F grain boundary diffusion along the Σ9 (221)[1-10] symmetric tilt boundary in fcc Ir
functional: PBEsol
remark: the same calculation in r2SCAN missed its lab check
segregation energy from its most stable site in bulk Ir (negative if bound): -1.74 eV